First-principles data

Task: estimate the r²SCAN result for RhCoZnAl (110) (F-43m, cubic) (8.2-Å-thick slab).
Answer: work function Φ 4.73 eV

Task: estimate the GGA-PBEsol result for CaCo4In6 (001) (I-42m, tetragonal) (9.5-Å-thick slab).
Answer: N(E) within ~0.2 eV of E_F 1.082 states/eV per atom and maximum local spin moment 0.954 Bohr magnetons

Task: estimate the r²SCAN result for Ta3V (Fm-3m, cubic).
Answer: unit-cell parameter a 6.477 Å, calculated density 14.51 g/cm3, average nearest-neighbor distance ⟨d_NN⟩ 2.805 Å and min. internuclear distance 2.805 Å

Q: What does HSE06+D3 give for GaGeSe (R-3m, rhombohedral)?
A: The theoretical E_g^dir is 1.054 eV.

Q: What does OFR2 give for VCo2Ga (Fm-3m, cubic)?
A: The N(E) within ~0.4 eV of E_F is 0.441 states/eV per atom and the maximum local spin moment is 0.941 Bohr magnetons.

Q: What does r²SCAN give for a neutral Mg-on-Ba antisite in Ba2MgAg7 (P-4m2) (30-atom cell, from the pure elements)?
A: The formation energy is 1.79 eV.

Task: estimate the r²SCAN result for LiSr4TaNb2O12 (I4/mmm).
Answer: formation enthalpy -3.17 eV atom⁻¹

Task: estimate the r²SCAN result for Nb3W3Mo (Cm).
Answer: unit-cell parameter a 4.546 Å, b-axis length 3.210 Å and c-axis lattice parameter 16.11 Å

Task: estimate the HSE result for Sr2PtI (P21/m).
Answer: N(E) within ~0.2 eV of E_F 0.320 states/eV per atom

Task: estimate the HSE result for substitutional S on the C site in Ti3AlC (R-3m, rhombohedral) (sublattice concentration 1/7).
Answer: N(E) within ~0.4 eV of E_F 0.528 states/eV per atom

Task: estimate the GGA-PBEsol result for V2MoGe2 (P4/mbm, tetragonal).
Answer: stiffness matrix element C33 247.6 GPa, stiffness matrix element C44 120.7 GPa, ν_VRH 0.297, longitudinal acoustic velocity (polycrystalline average) 6.270 km s⁻¹, transverse wave speed c_T in a polycrystalline solid 3.369 km s⁻¹ and Debye temperature derived from elastic moduli 463.5 K

Q: What does r²SCAN give for La2Ir2Pt2P3 (I-4m2, tetragonal)?
A: The formation enthalpy is -1.26 eV atom⁻¹.

Task: estimate the DD-r2SCANH result for substitutional Ta on the Ti site in CaTiGeO5 (C2/c, monoclinic) (sublattice concentration 1/4).
Answer: theoretical largest gap near E_F 3.756 eV, theoretical highest occupied to lowest unoccupied eigenvalue gap 1.715 eV, cell spin magnetic moment 1 Bohr magnetons and maximum local spin moment 0.608 Bohr magnetons

Q: What does GGA-PBEsol give for a slab model of the (101) surface of RuCo4Al5 (slab thickness ca. 11 Å, Miller indices {510} in the underlying cubic lattice, Ge substitution at the outermost Al positions)?
A: The average nearest-neighbor distance ⟨d_NN⟩ is 2.431 Å, the thickness t measured between outermost atomic centres is 10.70 Å and the first-neighbor distance from a substitutional site to the film's host atoms is 2.468 Å.

Q: What does GGA-PBEsol give for the (11-20) surface of CaZnPb (P63mc) (11.8 Å film)?
A: The N(E) within ~0.2 eV of E_F is 0.242 states/eV per atom.

Q: What does rVV10 give for VNi12Ga3 (P4/mmm) (remark: doubtful: it includes the strain energy of another functional's geometry)?
A: The formation enthalpy is -0.26 eV atom⁻¹.